Calculations on substitutional Mg on the Al site in θ-alumina in C2/m, no. 12 (charge 0, spin 1/2, on the Al site with 6 O at a mean 1.93 Å, about C1 symmetry, nucleus: O with 3 Al at 1.76 to 1.90 Å, 2.94 Å from the atom with the most spin) with r²SCAN on HSE06 geometries (remark: HSE06, which gave the structure, may spread the hole too far) yield a ¹⁷O quadrupolar coupling constant CQ of 2.03 MHz and an atomic spin population (Voronoi partitioning) of 0.051 electrons.

With ωB97M(2) with measured sublimation enthalpies, we obtain for the reaction WH2Cp2(g) + 1/4 CH3CH(CH3)OH(g) → W(s) + 7/2 CH3CCH(g) + 1/4 CO(g) (remark: the same calculation in ωB97M-V missed its lab check) a reaction enthalpy at 298 K of 5.02 eV.

With HISS, we obtain for an interstitial O2 molecule in amorphous In-Ga oxide (In:Ga = 3:1) (at a site beside a void where it rests at charge 0 as a triplet O2 molecule, with O bonded to no metal, and O bonded to no metal) (remark: a learned potential made the glass; not checked against measurements, and a related check on crystals missed; one site in one model) a trap depth Ec − Et (0/2-) of 0.77 eV, a trap depth Ec − Et (0/-) of 0.93 eV and a trap depth Ec − Et (-/2-) of 0.60 eV.

With ωB97M-V/SMD//B3LYP-D4, we obtain for the reaction of S(O)₂(OH)(OOH) with SiH₂(OH)(AsH₂) in water to give H₂SO₄ and SiH₂(OH)(OAsH₂) (purely implicit solvation in pure water, undissociated molecules at 1 M) (remark: checked against only a few measurements) a G(products) − G(reactants) at 25 °C of -410.5 kJ mol⁻¹ and an Eel(products) − Eel(reactants) of -415.3 kJ mol⁻¹.

With rev-vdW-DF2, we obtain for tin disulfide in P3̄m1, no. 164 (1T polytype, uniaxial tension along [0001], all other stress components relaxed) a true stress σ at a tensile strain of 1% of 0.24 GPa, a true stress σ at a tensile strain of 2.5% of 0.55 GPa, a true stress σ at a tensile strain of 5% of 0.90 GPa, a true stress σ at a tensile strain of 7.5% of 1.16 GPa, a true stress σ at a tensile strain of 8.8% of 1.24 GPa and a true stress σ at a tensile strain of 10% of 1.27 GPa.

With PBEsol ΔSCF on r²SCAN+rVV10 geometries, we obtain for a Cl atom (bonded to Si; one of 5 alike) of intact adsorbed Si2Cl6 on clean anatase TiO₂(101) (coverage 0.86 × 10¹⁴ cm⁻²) (remark: not checked against measurements; at best metastable, as a reacted form is lower) a ΔBE(Cl 2p3/2) vs. Cl bonded to Si in Si₂Cl₆(g) of -0.65 eV.

Calculations on an O atom (bonded to 4 Hf at 2.11 to 2.36 Å; 2.3 Å from the defect's centre; 5.2 Å into the monoclinic HfO2 from the interface) at an O vacancy (charge +1; spin moment 1 μB; 5.9 Å into the monoclinic HfO2 from the interface) in a stack of interface model of monoclinic HfO₂(001) on a-SiO₂ with HSE06 ΔSCF (remark: atoms' shifts narrowly missed their lab check; one small model of the interface; the mean of any spin-split line) yield an EB(O 1s, with defect) − EB(O 1s, same atom without defect) of 0.48 eV.

With r²SCAN+rVV10, we obtain for one Kr atom in a-HfAl₂O₅ (static structure, most stable location in one simulation box, center-to-nearest-atom distance in undisturbed glass: 0.72 Å, shortest contact: Kr···O 2.63 Å) (remark: a learned potential made the glass; bonds of the glass change; counted from a lower form of the glass) a highest harmonic frequency of the guest (host atoms fixed) of 190 cm⁻¹, a 2nd highest harmonic frequency of the guest (host atoms fixed) of 150 cm⁻¹ and a 3rd highest harmonic normal-mode frequency of the gas species with the glass network fixed of 130 cm⁻¹.

With r²SCAN, we obtain for one impact of a neutral 35 eV Ar atom on bare TiN(100) (incident along the normal, aimed at a point 0.1 Å from the highest Ti atom, on a line that passes 0.10 Å from Ti 0.2 Å below the top and 0.10 Å from N 2.2 Å below the top, slab at 0 K, at the moment of the greatest force on the projectile) (remark: not checked against measurements; one trajectory, not a mean) a potential energy U, with U = 0 for the slab at rest and the projectile infinitely far away of 21.49 eV.

Calculations on a surface O atom (bonded to H and 3 La, and to Zr of the adsorbate; donating an H bond to O; 0.1 Å below the adsorbate-free surface's top heavy atom) beside the adsorbed product of the step O-Zr(NMe2)3* + H2O → O-Zr(NMe2)2(OH)* + HNMe2 (earlier: Zr(NMe2)4 binds at O-H and loses NMe2 as HNMe2) on (0001) face of hexagonal-phase La₂O₃ after hydroxylation, with OH at an areal density of 10.0 nm⁻² (coverage 0.83 × 10¹⁴ cm⁻²) with r²SCAN on r²SCAN+rVV10 geometries (remark: one of several forms of this termination; the surface is metastable, as it has a lower form; the product may have lower forms) yield an O Bader charge (ground state) of -1.38 e.

Calculations on the reaction Al(iPr-amd)I* → Al(iPr-amd)* + I* on Al/Cu-terminated η2-CuAl(001) (axes b < c < a) (iPr-amd: N,N'-diisopropylacetamidinate) with harmonic transition-state theory on RPBE//rev-vdW-DF2 yield a log10(kf/s⁻¹) at 200 °C of 7.4, a log10(kf/s⁻¹) at 300 °C of 8.4, a log10(kf/s⁻¹) at 400 °C of 9.0 and a log10 kb (s⁻¹ per site, unit coverages) at 300 °C of 6.5.

Calculations on substitutional Ba on the Y site in YAG (YAG) in Ia3̄d, no. 230 with r²SCAN with HSE06 band edges + a polaron self-interaction correction (remark: this method missed its lab check on levels) yield a zero-phonon line energy E_ZPL for capture of an electron by the defect with charge 0 of 4.66 eV, a reorganization energy for electron capture by the q = 0 defect of 1.00 eV, a ⟨ħω⟩ (e⁻ capture, initial q = 0) of 66 meV, a lower bound to the Huang-Rhys S factor for electron capture at a centre in charge state 0 of 15.1, a classical electron capture barrier ΔEb (initial charge 0) of 3.37 eV and an emission FWHM at 300 K for electron capture in charge state 0 of 0.65 eV.